Calculated properties

HISS run on In₃AlO₆(112̄0) (space group #187), film 6.8 angstroms in thickness finished: calculated band gap = 3.47 eV